DFT results

Calculations on an O atom (bonded to 2 In, 1 Ga and 1 Zn; 3.53 Å from the defect) at interstitial H (charge +1; as a hydroxyl; nearest metals Ga at 2.4 Å, In at 2.6 Å, Ga at 2.7 Å, Ga at 2.7 Å and In at 3.2 Å) in amorphous 3:2:1 indium-gallium-zinc oxide with LAK on r2SCAN geometries (remark: such values missed their lab check; a learned potential made the glass) yield a NQCC C_Q for ¹⁷O of 2.87 MHz.
With RPBE on r2SCAN+rVV10 geometries, we obtain for a lone Ca atom on free-standing trigonal-prismatic (1H) monolayer MoS2 with two O replacing the stacked S pair of one column (remark: the same calculation in r2SCAN+rVV10 missed its lab check; may not be converged) a binding energy at the most stable site, relative to the free atom (positive = bound) of 1.27 eV, a transition-state energy relative to the isolated atom, for passage through the sheet of 4.45 eV, a lowest-energy-site energy with respect to an adatom on the pristine monolayer of -0.52 eV and an energy at the top of the pass-through path measured from the adatom state on the pristine monolayer of 5.20 eV.
With ωB97M-V/SMD//B3LYP-D4, we obtain for Si–Si bond cleavage in the SiGe cluster model Si(OH)3-Si(GeH3)3 by HF2⁻ in aqueous solution (associative attack at 1 molar etchant, with 3 more water molecules included explicitly) (remark: this method missed its lab check; the vibrations don't confirm a saddle) an electronic energy of transition state 2, where the silicon–silicon bond breaks, relative to infinitely separated reactants of -34.9 kJ mol⁻¹.
With optB86b-vdW on r2SCAN geometries, we obtain for vacancy-mediated Si self-diffusion in IrSi in Pnma, No. 62 (self-diffusion, cell setting with b < a < c, chemical potentials bounded by the elemental phases or spontaneous vacancy formation, competing compounds not considered) (remark: the same calculation in r2SCAN missed its lab check; diffusion in real samples may be far faster) an activation energy of diffusion with equilibrium vacancies, Ir-rich of 3.31 eV and an activation energy of diffusion with equilibrium vacancies, Si-rich of 4.60 eV.